DFT (r2SCAN) predicts that MgPd3Au2 [Cmmm] has an occupation n_4d per Pd atom of 9.5, an E$_F$-referenced center of mass of the occupied Pd 4d partial DOS of -2.28 eV, an occupation n_5d per Au atom of 9.7 and an E$_F$-referenced center of mass of the occupied Au 5d partial DOS of -4.21 eV.